Ba2O2F2 in No. 12
functional: HSE06
calculated minimum vertical gap between the valence and conduction bands: 5.03 eV